Ge2NF (space group Pmn21) was studied in rev-vdW-DF2, where its CBM effective mass equals 0.25 m_e.
LiNbO3 (space group C2/m) (-1.5% biaxial strain in the (010) plane) was studied in GGA-PBE (remark: doubtful), where its CBM effective mass equals 3.68 m_e.
Within DFT-LDA, CaSnO2 (space group P4mm) is found to have a CBM effective mass of 0.44 m_e.
Within GGA-PBE, beta-lead difluoride ((001) in-plane biaxial strain of -2.4%) is found to have a CBM effective mass of 0.70 m_e.
Within mBJ, InGa2AlO6 (space group R3) is found to have a CBM effective mass of 0.33 m_e.
Within r²SCAN, barium hafnium sulfide (BaHfS3) (space group I4/mcm) is found to have a CBM effective mass of 0.35 m_e.
Within GGA-PBE, SiGe3O8 (space group C2) (-2.4% biaxial strain in the (010) plane, other dimensions held) is found to have a CBM effective mass of 0.51 m_e.
Within GGA-PBEsol, In3GaAl2P6 (space group P3m1) ([11-20]–[0001] shear strain: +3.38%) is found to have a CBM effective mass of 0.13 m_e.
Within r²SCAN, In4BP5 (space group Cm) ((001) in-plane biaxial strain of -1%) is found to have a CBM effective mass of 0.33 m_e.
Within PBE+D3(BJ), In8Te3Se3S2 (space group Pm) (remark: doubtful: the gap is so narrow that the bands may be inverted) is found to have a CBM effective mass of 0.07 m_e.
Within GLLB-SC, ferroelectric LiTaO3 (space group R3c) (remark: doubtful) is found to have a CBM effective mass of 1.27 m_e.
Within GGA-PBEsol, Mg2GeSiN4 (space group Pc) (uniaxial strain ε = +1.6% along [100]) is found to have a CBM effective mass of 0.30 m_e.
Cu2ScAlO4 (space group P-6m2) was studied in GGA-PBEsol, where its CBM effective mass equals 0.65 m_e.
BaSr2Ti3O9 (space group Cmmm) was studied in GGA-PBEsol, where its CBM effective mass equals 0.55 m_e.
Within GGA-PBEsol, ScGaO3 (space group C2/m) is found to have a CBM effective mass of 0.43 m_e.
InGaAl2O6 (space group Cm) (-1% uniaxial strain along [100]) was studied in PBE+D3, where its CBM effective mass equals 0.27 m_e.
potassium chloroplatinite (K2PtCl4) (space group P4/mmm) was studied in GGA-PBEsol, where its CBM effective mass equals 0.86 m_e.
Within r²SCAN+rVV10, Mg2Hf3O8 (space group P63mc) is found to have a CBM effective mass of 1.52 m_e.
Within WC, ZnSnPbCl6 (space group P312) is found to have a CBM effective mass of 0.33 m_e.
Within r²SCAN, Sc3BN4 (space group R-3m) is found to have a CBM effective mass of 0.32 m_e.
Within GGA-PBE, HfMoO5 (space group Pm) (uniaxial strain ε = +1.5% along [100]) (remark: doubtful) is found to have a CBM effective mass of 0.75 m_e.
Within DFT-LDA, ordered W0.5Mo0.5Te2 (space group P-6m2) is found to have a CBM effective mass of 0.40 m_e.
LaBiLu2O6 (space group Pm) was studied in PW91 (remark: doubtful), where its CBM effective mass equals 1.78 m_e.
Within DFT-LDA, GeBi3SbTe7 (space group P3m1) (remark: doubtful: the gap is so narrow that the bands may be inverted) is found to have a CBM effective mass of 0.10 m_e.